At the harmonic transition-state theory on optB88-vdW//rev-vdW-DF2 level, the reaction CH3NH* → CH3N* + H* on Ru/Si-terminated CsCl-type RuSi(110) (remark: the same calculation in rev-vdW-DF2 missed its lab check on barriers) shows a decadic logarithm of the forward rate coefficient in s⁻¹ at 200 °C of 3.8, a decadic logarithm of the forward rate coefficient in s⁻¹ at 300 °C of 5.4, a decadic logarithm of the forward rate coefficient in s⁻¹ at 400 °C of 6.6 and a log₁₀(k_−1/s⁻¹), reverse step, per site with θ = 1 for each reacting adsorbate, T = 300 °C of 2.9.
At the harmonic transition-state theory on rev-vdW-DF2 level, the reaction TaH(CH3)3Cl* + H* → Ta(CH3)3Cl* + H2* on Al-terminated Al3Ta(110) (remark: this method missed its lab check on barriers; the saddle is only one stage's, and another may be higher; DFT didn't follow the whole path) shows a log₁₀(k<sub>1</sub>/s⁻¹), forward step, per site with θ = 1 for each adsorbed reactant, T = 200 °C of 3.5, a log₁₀(k<sub>1</sub>/s⁻¹), forward step, per site with θ = 1 for each adsorbed reactant, T = 300 °C of 5.2, a log₁₀(k<sub>1</sub>/s⁻¹), forward step, per site with θ = 1 for each adsorbed reactant, T = 400 °C of 6.4 and a log₁₀(k_−1/s⁻¹), reverse step, per site with θ = 1 for each reacting adsorbate, T = 300 °C of 1.4.